Calculated properties

DD-PBE0 on HSE06 geometries gives an In substitutional on Hf adjacent to a Nb substitutional on Hf (In_Hf–Nb_Hf) in monoclinic hafnium dioxide (charge +1, spin 1/2, about C1 symmetry, nucleus: Hf with 7 O at 2.04 to 2.23 Å, 2.23 Å from the atom with the most spin) (remark: the isotropic part lacks core polarization) a ¹⁷⁷Hf Fermi contact hyperfine interaction of -14.2 MHz and an axial part (A∥ − A_iso)/2 of the ¹⁷⁷Hf hyperfine tensor of -0.68 MHz.